Simulation summary

When rock salt Zn0.67Mg0.33O with Ca on 4.17% of the cation sites (stress-free, one quasi-random Zn30Mg16Ca2O48 cell) is calculated with r2SCAN (remark: the same calculation in r2SCAN+rVV10 missed its lab check), the energy relative to the wurtzite phase is 48.9 meV per formula unit.

When La-doped layered hexagonal ZnO with charge-compensating cation vacancies (La on 12.5%, vacancies on 6.25% of cation sites), layers held flat (zero external stress, random alloy modelled by one Zn39La6O48 SQS) is calculated with LDA (remark: not checked against measurements), the energy relative to the wurtzite phase is 143.0 meV per formula unit.

When cubic zinc-blende Zn0.67Mg0.33O with 8.33% of the cations substituted by Ca (zero external stress, random alloy modelled by one Zn28Mg16Ca4O48 SQS) is calculated with HSE06 on r2SCAN+rVV10 geometries (remark: not checked against measurements), the energy relative to the wurtzite phase is 35.5 meV per formula unit.

We ran r2SCAN on Al0.75Sc0.25N in the flat-layer P6_3/mmc-type hexagonal structure (planarity imposed), with Mg on 8.33% and Hf on 8.33% of cation sites (zero external stress, random alloy modelled by one Al28Sc12Hf4Mg4N48 SQS) (remark: not checked against measurements) and found that its energy relative to the wurtzite phase is 57.5 meV per formula unit.

When layered hexagonal (held flat) Zn0.67Mg0.33O with Na on 8.33% of the cation sites and compensating vacancies on 4.17% of the O sites (stress-free, one quasi-random Zn28Mg16Na4O46 cell) is calculated with HSE06 on r2SCAN+rVV10 geometries (remark: not checked against measurements), the energy relative to the wurtzite phase is 59.4 meV per formula unit.

When B3-type GaN with cation-site occupancies of 25% Sr and 25% Ti (zero external stress, random alloy modelled by one Ga24Sr12Ti12N48 SQS) is calculated with HSE06 on r2SCAN+rVV10 geometries (remark: not checked against measurements), the energy relative to the wurtzite phase is 136.3 meV per formula unit.

We ran LDA on Be/Hf co-doped rocksalt GaN with 8.33% Be and 8.33% Hf on the cation sites (zero external stress, random alloy modelled by one Ga40Be4Hf4N48 SQS) (remark: the same calculation in r2SCAN+rVV10 missed its lab check) and found that its energy relative to the wurtzite phase is 686.4 meV per formula unit.

We ran r2SCAN+rVV10 on ZnO in the flat-layer P6_3/mmc-type hexagonal structure (planarity imposed), with Li on 16.7% and Y on 16.7% of cation sites (zero external stress, random alloy modelled by one Zn32Li8Y8O48 SQS) (remark: not checked against measurements) and found that its energy relative to the wurtzite phase is 59.3 meV per formula unit.

We ran HSE06 on r2SCAN+rVV10 geometries on Ga-doped rocksalt Zn0.67Mg0.33O with Ga on 4.17% of cation sites and charge-compensating cation vacancies on 2.08% (zero external stress, random alloy modelled by one Zn29Mg16Ga2O48 SQS) (remark: the same calculation in r2SCAN+rVV10 missed its lab check) and found that its energy relative to the wurtzite phase is 89.2 meV per formula unit.

We ran HSE06 on r2SCAN+rVV10 geometries on layered hexagonal (held flat) GaN with Sr on 12.5% of the cation sites and Ge on 12.5% of the cation sites (stress-free, one quasi-random Ga36Sr6Ge6N48 cell) (remark: not checked against measurements) and found that its energy relative to the wurtzite phase is 438.8 meV per formula unit.

When AlN in the flat-layer P6_3/mmc-type hexagonal structure (planarity imposed), with Sr on 8.33% and Ge on 8.33% of cation sites (zero external stress, random alloy modelled by one Al40Sr4Ge4N48 SQS) is calculated with PBEsol (remark: not checked against measurements), the energy relative to the wurtzite phase is 272.4 meV per formula unit.

We ran PBEsol on rock salt GaN with Ca on 33.3% of the cation sites and Nb on 16.7% of the cation sites (stress-free, one quasi-random Ga24Ca16Nb8N48 cell) (remark: the same calculation in r2SCAN+rVV10 missed its lab check) and found that its energy relative to the wurtzite phase is 96.9 meV per formula unit.

We ran HSE06 on r2SCAN+rVV10 geometries on rock salt-type AlN:Fe (16.7% of cations) (zero external stress, random alloy modelled by one Al40Fe8N48 SQS) (remark: the same calculation in r2SCAN+rVV10 missed its lab check; an electronic state is unsure; a structure has almost no gap, so the k-mesh may be too coarse) and found that its energy relative to the wurtzite phase is 302.3 meV per formula unit.

When zinc blende AlN with Mg on 25% of the cation sites and Zr on 25% of the cation sites (stress-free, one quasi-random Al24Mg12Zr12N48 cell) is calculated with LDA (remark: not checked against measurements), the energy relative to the wurtzite phase is 39.2 meV per formula unit.

When zinc blende GaN with Sr on 12.5% of the cation sites and Sn on 12.5% of the cation sites (stress-free, one quasi-random Ga36Sr6Sn6N48 cell) is calculated with LDA (remark: not checked against measurements), the energy relative to the wurtzite phase is 16.8 meV per formula unit.

We ran PBEsol on layered hexagonal (held flat) Al0.75Sc0.25N with compensating vacancies on 2.08% of the cation sites and compensating vacancies on 2.08% of the N sites (stress-free, one quasi-random Al35Sc12N47 cell) (remark: not checked against measurements) and found that its energy relative to the wurtzite phase is 51.6 meV per formula unit.

We ran r2SCAN+rVV10 on layered hexagonal (held flat) GaN with Mg on 25% of the cation sites and Ge on 25% of the cation sites (stress-free, one quasi-random Ga24Mg12Ge12N48 cell) (remark: not checked against measurements) and found that its energy relative to the wurtzite phase is 377.1 meV per formula unit.

When B3-type GaN with cation-site occupancies of 4.17% Be and 4.17% Ti (zero external stress, random alloy modelled by one Ga44Be2Ti2N48 SQS) is calculated with PBEsol (remark: not checked against measurements), the energy relative to the wurtzite phase is 19.2 meV per formula unit.

We ran r2SCAN+rVV10 on the layered hexagonal polymorph of GaN (kept unbuckled) with calcium on 18.8% of the metal sites and 6.25% of the nitrogen sites vacant for charge balance (zero external stress, random alloy modelled by one Ga39Ca9N45 SQS) (remark: not checked against measurements) and found that its energy relative to the wurtzite phase is 293.3 meV per formula unit.

We ran r2SCAN on AlN in the flat-layer P6_3/mmc-type hexagonal structure (planarity imposed), with Be on 12.5% and Sn on 12.5% of cation sites (zero external stress, random alloy modelled by one Al36Be6Sn6N48 SQS) (remark: not checked against measurements) and found that its energy relative to the wurtzite phase is 282.3 meV per formula unit.

When cubic zinc-blende GaN with 16.7% of the cations substituted by Cr (zero external stress, random alloy modelled by one Ga40Cr8N48 SQS) is calculated with LDA (remark: not checked against measurements; a structure has almost no gap, so the k-mesh may be too coarse), the energy relative to the wurtzite phase is -23.3 meV per formula unit.

We ran LDA on layered hexagonal (held flat) AlN with Be on 12.5% of the cation sites and Zr on 12.5% of the cation sites (stress-free, one quasi-random Al36Be6Zr6N48 cell) (remark: not checked against measurements) and found that its energy relative to the wurtzite phase is 137.7 meV per formula unit.

We ran PBEsol on cubic zinc-blende ZnO with 16.7% of the cations substituted by Co (zero external stress, random alloy modelled by one Zn40Co8O48 SQS) (remark: not checked against measurements; a structure has almost no gap, so the k-mesh may be too coarse; an electronic state is unsure) and found that its energy relative to the wurtzite phase is 6.5 meV per formula unit.

We ran HSE06 on r2SCAN+rVV10 geometries on B3-type AlN with cation-site occupancies of 25% Ca and 25% Ge (zero external stress, random alloy modelled by one Al24Ca12Ge12N48 SQS) (remark: not checked against measurements) and found that its energy relative to the wurtzite phase is 101.7 meV per formula unit.

When rock salt AlN with Sr on 8.33% of the cation sites and Si on 8.33% of the cation sites (stress-free, one quasi-random Al40Sr4Si4N48 cell) is calculated with HSE06 on r2SCAN+rVV10 geometries (remark: the same calculation in r2SCAN+rVV10 missed its lab check), the energy relative to the wurtzite phase is 449.6 meV per formula unit.

When ZB Zn0.67Mg0.33O containing zirconium dopants on 2.08% of cation sites and compensating cation vacancies at a site fraction of 2.08% (zero external stress, random alloy modelled by one Zn30Mg16ZrO48 SQS) is calculated with HSE06 on r2SCAN+rVV10 geometries (remark: not checked against measurements), the energy relative to the wurtzite phase is 46.2 meV per formula unit.

We ran HSE06 on r2SCAN+rVV10 geometries on Mg/W co-doped rocksalt AlN with 37.5% Mg and 12.5% W on the cation sites (zero external stress, random alloy modelled by one Al24Mg18W6N48 SQS) (remark: the same calculation in r2SCAN+rVV10 missed its lab check) and found that its energy relative to the wurtzite phase is -20.2 meV per formula unit.

We ran r2SCAN+rVV10 on Li/Ga co-doped rocksalt ZnO with 16.7% Li and 16.7% Ga on the cation sites (zero external stress, random alloy modelled by one Zn32Li8Ga8O48 SQS) (remark: this method missed its lab check) and found that its energy relative to the wurtzite phase is 42.6 meV per formula unit.

When Al0.75Sc0.25N in the flat-layer P6_3/mmc-type hexagonal structure (planarity imposed), with Mg on 8.33% and Si on 8.33% of cation sites (zero external stress, random alloy modelled by one Al28Sc12Si4Mg4N48 SQS) is calculated with LDA (remark: not checked against measurements), the energy relative to the wurtzite phase is 74.9 meV per formula unit.

When B3-type Al0.75Sc0.25N with cation-site occupancies of 8.33% Ca and 8.33% Hf (zero external stress, random alloy modelled by one Al28Sc12Hf4Ca4N48 SQS) is calculated with PBEsol (remark: not checked against measurements), the energy relative to the wurtzite phase is 118.2 meV per formula unit.

We ran r2SCAN+rVV10 on B3-type AlN with cation-site occupancies of 16.7% B and 16.7% Gd (zero external stress, random alloy modelled by one Al32B8Gd8N48 SQS) (remark: not checked against measurements; sensitive to the k-mesh or electronic state) and found that its energy relative to the wurtzite phase is 56.6 meV per formula unit.

When B3-type GaN with cation-site occupancies of 4.17% Sr and 4.17% Ge (zero external stress, random alloy modelled by one Ga44Sr2Ge2N48 SQS) is calculated with PBEsol (remark: not checked against measurements), the energy relative to the wurtzite phase is 29.0 meV per formula unit.